| Formula | Case | Method | Remark | Result |
|---|---|---|---|---|
| supported Re_4 cluster on NH2- and NH-covered β-Si3N4(10-10) (4.5 and 4.5 per nm², respectively) | minimum-energy surface-parallel geometry | r2SCAN+rVV10 | may include a change of the surface itself | shortest intracluster Re–Re distance 2.27 Å; shortest adsorbate–N(surface) distance 2.18 Å; Bader charge transfer from the cluster to the support (positive when the cluster loses electrons) -0.03 e; cluster net spin magnetic moment from Hirshfeld analysis 2.1 μ_B; energy to detach the cluster from the support with its shape held frozen (positive if bound) 4.19 eV |
| a 3-atom Re cluster on Co(0001) | lowest flat-lying form | RPBE | - | shortest intracluster Re–Re distance 2.43 Å; shortest adsorbate–Co(surface) distance 2.41 Å; Bader charge transfer from the cluster to the support (positive when the cluster loses electrons) 0.08 e; cluster net spin magnetic moment from Hirshfeld analysis 1.2 μ_B; energy to detach the cluster from the support with its shape held frozen (positive if bound) 9.14 eV |
| Re_n (n = 3) on O-precovered Mo(110) (½ ML O in threefold hollows, 2×1 periodicity) | lowest-energy structure found, surface reactions included | r2SCAN+rVV10 | it reacts with the surface, and a lower structure may well be missing | shortest intracluster Re–Re distance 2.42 Å; shortest adsorbate–O(surface) distance 1.82 Å; Bader charge transfer from the cluster to the support (positive when the cluster loses electrons) 0.97 e; cluster net spin magnetic moment from Hirshfeld analysis 0.0 μ_B; energy to detach the cluster from the support with its shape held frozen (positive if bound) 14.15 eV |
| clean NiAl(110) surface with an adsorbed Re_6 cluster | minimum-energy surface-parallel geometry | r2SCAN+rVV10 | - | shortest intracluster Re–Re distance 2.30 Å; shortest adsorbate–Ni(surface) distance 2.46 Å; Bader charge transfer from the cluster to the support (positive when the cluster loses electrons) -2.67 e; cluster net spin magnetic moment from Hirshfeld analysis 2.0 μ_B; energy to detach the cluster from the support with its shape held frozen (positive if bound) 16.09 eV |